Simulation summary

According to r²SCAN+rVV10, a free-standing (10-10) film of hexagonal La<sub>2</sub>O<sub>3</sub>, space group P-3m1, 4 cation layers thick (indices based on a 3.9 × 3.9 × 6.1 Å unit cell, 2×1 supercell, coverage of 2 H<sub>2</sub>O per 48 Å² on each side) (remark: not checked against measurements; sensitive to the arrangement of H; the k-mesh can miss a band edge) has an ionisation energy on the higher-vacuum-level side of 5.58 eV, an ionization energy of the surface with the lower vacuum level of 5.35 eV, an electron affinity referenced to the higher of the slab's two vacuum levels of 1.44 eV, an electron affinity of the surface with the lower vacuum level of 1.22 eV and a calculated bandgap (counting any surface states) of 4.14 eV.

At the one-shot HSE06 on r²SCAN+rVV10 orbitals and geometries level, a free-standing (001) slab of monoclinic (P21/c) ZrO<sub>2</sub> with 6 cation layers (dopants in the second cation layer: 2 Nd for Zr and 1 O vacancy in a bare 2×1 cell of 54 Å²) (remark: not checked against measurements; includes a lasting rearrangement of the host; the k-mesh can miss a band edge; 4f levels left out) shows an E<sub>vac</sub> − E<sub>VBM</sub> at the surface closest to the dopants of 8.36 eV, an E<sub>vac</sub> − E<sub>VBM</sub> at the far surface of 8.87 eV, an electron affinity of the surface near the dopants of 3.02 eV, an electron affinity (EA) at the face farther from the dopants of 3.53 eV and a calculated bandgap (counting any surface states) of 5.34 eV.

According to one-shot HSE06 on r²SCAN+rVV10 orbitals and geometries, a slab model of the orthorhombic Pca21 ZrO<sub>2</sub> (011) surface (free-standing, 8 cation layers) (polar c direction, ε<sub>∥</sub> = -1.5% (biaxial), both faces bare) (remark: not checked against measurements; it may have no barrier to the lower form; only metastable; the k-mesh can miss a band edge) has an IE (positive polar face) of 5.29 eV, an IE of the P⁻ face of 7.07 eV, a P+ surface electron affinity of 1.38 eV, an EA (negative polar face) of 3.16 eV and a calculated bandgap (counting any surface states) of 3.91 eV.

At the HSE06 on r²SCAN+rVV10 geometries level, an unsupported 4-cation-layer slab model of the rutile (P42/mnm) TiO<sub>2</sub> (110) surface (2×1 supercell of 38 Å², on each face 1 O sites each replaced by 2 Cl) (remark: this method missed its lab check; the k-mesh can miss a band edge) shows an ionisation energy I from bulk E<sub>v</sub> (mean of top and bottom faces) of 8.86 eV.

At the one-shot HSE06 on r²SCAN+rVV10 orbitals and geometries level, a free-standing (011) film of 8 cation layers cut from monoclinic (P21/c) Hf0.5Zr0.5O2 (Hf and Zr in alternate planes, with 3 × (O replaced by 2 F) on each face per 38 Å² cell) (remark: not checked against measurements; the k-mesh can miss a band edge) shows an ionisation potential averaged over the two faces of 10.59 eV and an average electron affinity (EA) of the top and bottom surfaces of 4.70 eV.

At the r²SCAN+rVV10 level, an unsupported 4-cation-layer slab model of the rutile (P42/mnm) GeO<sub>2</sub> (110) surface (2×1 cell, 1 × (3 O replaced by 2 N) on each face per 36 Å² cell) (remark: not checked against measurements; the k-mesh can miss a band edge) shows an ionisation potential averaged over the two faces of 6.86 eV, an average electron affinity (EA) of the top and bottom surfaces of 5.89 eV and a calculated bandgap (counting any surface states) of 0.97 eV.

According to one-shot HSE06 on r²SCAN+rVV10 orbitals and geometries, a free-standing ZrO<sub>2</sub> slab (parent phase: tetragonal P42/nmc, orientation: (101), cation layers: 6) (hkl with respect to a = 3.6 Å, b = 3.6 Å, c = 5.2 Å, bare surfaces, 1 Sn on Zr sites per 45 Å² supercell, dopants in the first cation layer) (remark: not checked against measurements; the k-mesh can miss a band edge) has an E<sub>vac</sub> − E<sub>VBM</sub> at the surface closest to the dopants of 7.87 eV, an E<sub>vac</sub> − E<sub>VBM</sub> at the far surface of 7.88 eV, an electron affinity of the surface near the dopants of 2.92 eV, an electron affinity (EA) at the face farther from the dopants of 2.94 eV and a calculated bandgap (counting any surface states) of 4.95 eV.

According to r²SCAN+rVV10, a free-standing (11-20) film of 6 cation layers cut from α (corundum, R-3c) Al2O3 (indexed on a 4.8 × 4.8 × 13.0 Å cell, with 1 × (3 O replaced by 2 N) on each face per 36 Å² cell) (remark: not checked against measurements; the k-mesh can miss a band edge) has an ionisation potential averaged over the two faces of 6.29 eV, an average electron affinity (EA) of the top and bottom surfaces of 2.31 eV and a calculated bandgap (counting any surface states) of 3.97 eV.

According to r²SCAN+rVV10, a free-standing (001) film of 6 cation layers cut from monoclinic (P21/c) HfO2 (2×1 cell, bare, doped with 1 La for Hf and 1 F for O per 53 Å² cell, dopants in the second cation layer) (remark: not checked against measurements; includes a lasting rearrangement of the host; the k-mesh can miss a band edge) has an E<sub>vac</sub> − E<sub>VBM</sub> at the surface closest to the dopants of 7.49 eV, an E<sub>vac</sub> − E<sub>VBM</sub> at the far surface of 7.25 eV, an electron affinity of the surface near the dopants of 3.46 eV, an electron affinity (EA) at the face farther from the dopants of 3.22 eV and a calculated bandgap (counting any surface states) of 4.03 eV.

At the r²SCAN+rVV10 level, a vacuum-separated HfO<sub>2</sub> (201) slab containing 8 cation planes and constructed from the antipolar orthorhombic structure (space group Pbca) (H<sub>2</sub>O adsorbed on both surfaces at 6 per 74 Å² each, indexed to lattice parameters 10.0, 5.2 and 5.0 Å) (remark: not checked against measurements; some molecules are loosely bound and turn easily; sensitive to the arrangement of H; the k-mesh can miss a band edge) shows an ionisation potential averaged over the two faces of 6.65 eV, an average electron affinity (EA) of the top and bottom surfaces of 1.83 eV and a calculated bandgap (counting any surface states) of 4.82 eV.

At the r²SCAN+rVV10 level, a β-Ga<sub>2</sub>O<sub>3</sub>(100) slab in vacuum (6 cation layers, bulk space group C2/m) (indexed on a 12.2 × 3.0 × 5.8 Å cell, 2×1 cell, bare, doped with 1 Sn for Ga and 1 N for O per 35 Å² cell, dopants in the second cation layer) (remark: not checked against measurements; the k-mesh can miss a band edge) shows an E<sub>vac</sub> − E<sub>VBM</sub> at the surface closest to the dopants of 7.03 eV, an E<sub>vac</sub> − E<sub>VBM</sub> at the far surface of 7.24 eV, an electron affinity of the surface near the dopants of 4.37 eV, an electron affinity (EA) at the face farther from the dopants of 4.59 eV and a calculated bandgap (counting any surface states) of 2.65 eV.

According to one-shot HSE06 on r²SCAN+rVV10 orbitals and geometries, a free-standing (001) film of 6 cation layers cut from polar orthorhombic (Pca21) ZrO2 (polar axis c, 1×2 cell, with 2 × (OH⁻ added on the positive face and H⁺ added on the negative face), doped with 2 Lu for Zr and 1 O vacancy per 53 Å² cell, dopants in the outermost cation layer at the polarization's positive face) (remark: not checked against measurements; sensitive to the arrangement of H; the k-mesh can miss a band edge; 4f levels left out) has an IE (positive polar face) of 7.72 eV, an IE of the P⁻ face of 6.22 eV, a P+ surface electron affinity of 2.80 eV, an EA (negative polar face) of 1.30 eV and a calculated bandgap (counting any surface states) of 4.92 eV.